Simulation summary

| compound | symmetry | system | method | remark | calculated largest Eg near the Fermi energy [eV] | calculated electronic gap between occupied and empty levels [eV] |
|---|---|---|---|---|---|---|
| cubic AlNaCs2F6 | Fm-3m | sulfur incorporated on the fluorine sublattice, substituted fraction x = 1/24 | PBE0-1/3 | doubtful: the run may have ended in a false, metastable or unconverged electronic or spin state | 5.133 | 0.000 |